[r²SCAN+rVV10] monoclinic Y2Te3 (P21/m, monoclinic): E_f = -1.62 eV per atom
[r²SCAN+D4] monoclinic AuS2At (C2/m, monoclinic): E_f = 0.01 eV per atom
[r²SCANh] tetragonal Mo2CdPbO8 (I-4, tetragonal): E_f = -1.90 eV per atom
[r²SCAN+U] monoclinic VNiLa2O6 (P21/c, monoclinic): E_f = -3.00 eV per atom
[r2SCAN] orthorhombic PbRbF3 (Pnma, orthorhombic): E_f = -2.68 eV per atom
[r²SCAN+U] tetragonal Ni2Rb3Cs4F11 (I4mm, tetragonal): E_f = -2.77 eV per atom
[r²SCAN+U] monoclinic BeCoSe2O6 (P21, monoclinic): E_f = -1.37 eV per atom
[PBE] monoclinic Cr5CsTe6Se2 (C2/m, monoclinic): E_f = -0.40 eV per atom